{"compound": "sinoite (Si2ON2)", "system": "Ce_Si defect", "method": "DFT (r2SCAN)", "r_min(Ce–O), charge state q = -3 [angstrom]": 2.17, "displacement of Ce from the lattice site in charge state -3 [angstrom]": 0.86}